First-principles data

Formula; Case; Theory; Shortest bond from adsorbate In to surface Co [Å]
TMI on a clean Co(0001) surface; coverage 1.19 per nm², reacted: split into InCH3 (on Co) and 2 × CH3 (on Co), 2 In-C bonds opened; rev-vdW-DF2; 2.52